| compound | case | functional | remark | result |
|---|---|---|---|---|
| amorphous SiO2 with 4.1×10¹⁴ OH/cm² | reaction O-H* + AlCl3 → O-AlCl2* + HCl, 1.45 nm² surface unit cell | HSE06-D3(BJ)//r2SCAN+rVV10 | r2SCAN+rVV10 missed its lab check on barriers; one patch of a glass that a learned potential made; the adsorbed and transition states count from slightly different forms of the surface; the slab has a lower form | Ea from the adsorbed state 0.77 eV |
| Si(100)-(2×1), with one H on each dimer atom | etch step (*Si)SiCl3 + Cl(g) → *Si• + SiCl4(g) (Cl• breaking the last Si-Si back bond; once the site has reacted with 2 HCl), 1.18 nm² cell | rev-vdW-DF2//r2SCAN+rVV10 | r2SCAN+rVV10 missed its lab check on barriers; a barrierless path may exist; its electronic state is in doubt; semilocal DFT tends to lower or remove radicals' barriers; the saddle covers only a later part of the step | energy barrier from the start of the reaction path 0.15 eV; overall activation barrier including product desorption (maximum energy increase from any state to a subsequent one) 0.36 eV |